Sc2FeAl8 [P4/mmm, No. 123]; r2SCAN; average Sc Bader charge 1.30 e; average Fe Bader charge -3.87 e; average Al Bader charge 0.16 e